Computed values

compound & symmetry & method & result \\
\hline
monoclinic Sr2Rh2As & C2/c & r2SCAN & resistivity–mean free path product along the worst axis 130 ×10⁻¹⁶ Ω m² \\
trigonal Ba3BiRh2O9 & P-3m1 & r2SCAN & resistivity–mean free path product along the worst axis 152 ×10⁻¹⁶ Ω m²; current spin polarization -97 % \\
Ba2RhAgGa & P4/nmm & r2SCAN & resistivity–mean free path product along the worst axis 65.1 ×10⁻¹⁶ Ω m² \\
tetragonal Sr2LaAg2 & P4/mbm & r2SCAN & resistivity–mean free path product along the worst axis 28.3 ×10⁻¹⁶ Ω m² \\